DFT results

- Si(100)-(2×1), with one NH2 and one H on each dimer, and every NH2 on the same side of the row, band of the symmetric N-H stretch of NH2 bonded to Si (4 modes per cell), 1.2 nm² cell: GGA-PBEsol (remark: not checked against measurements; rough, from few k-points) IR band intensity per simulation cell (sum over both field directions parallel to the surface) 31 km/mol